Simulation summary

When AgCaScF6 [P3, trigonal] is calculated with PET-MAD-S 1.6 (machine-learned potential) (remark: without LO-TO splitting), the top zone-centre optical mode is 437 cm-1.
We ran LDA on TiTa2Nb3N6 [P3m1, trigonal] and found that its electronic DOS in a window of about ±0.4 eV centered on the Fermi energy is 0.313 states/eV per atom.